Calculated properties

Crystal & Case & Functional & Remark & Result \\
\hline
(2×1)-reconstructed Si(100) surface with each dimer atom capped by a single I & etch step (*Si)2(*SiI)SiI + MeOH(g) → (*Si)2(*SiI)Si(OCH3) + HI(g) (MeOH replacing I), A$_{cell}$ = 1.18 nm² & r2SCAN+rVV10 & includes the strain of a crowded layer & ΔZPE‡ (relative to the adsorbed state) -0.08 eV; ZPE(TS) − ZPE(separated reactants) -0.07 eV; ZPE correction to the reactant adsorption energy 0.01 eV; zero-point energy correction to the reaction energy from separated reactants to separated products -0.10 eV \\
amorphous SiO2 with 4.1 OH per nm² & reaction O-H* + O-GeH3* → (O)2GeH2* + H2 (later ligand exchange; following O-H* + Ge2H6 → O-GeH3* + GeH4; the grafted Ge is bonded to one O of the surface; GeH3 = germyl), 1.45 nm² cell & r2SCAN+rVV10 & one patch of a glass that a learned potential made & change in activation barrier due to zero-point energy -0.08 eV \\
Au(111) clean surface & reaction WF6 → WF5* + F* (dissociative adsorption), in-plane supercell area 1.16 nm² & r2SCAN+rVV10 & - & ΔZPE‡ (transition state minus adsorbed state) -0.02 eV; ΔZPE of the transition state relative to the separated reactants -0.03 eV; zero-point energy correction to the adsorption energy before reaction -0.01 eV \\
β-Si3N4(0001) with 6.0 OH and 6.0 NH per nm² & etch step (*N)SiF3 + HF(g) → *NH + SiF4(g) (HF breaking the last Si-N back bond, with a neighbouring group of the surface as the proton's relay; once the site has reacted with 2 HF), 1.50 nm² cell & r2SCAN+rVV10 & the surface is metastable, as it has a lower form & ΔZPE‡ (relative to the adsorbed state) 0.01 eV; ZPE(TS) − ZPE(separated reactants) 0.08 eV; ZPE correction to the reactant adsorption energy 0.07 eV; zero-point energy correction to the reaction energy from separated reactants to separated products 0.08 eV \\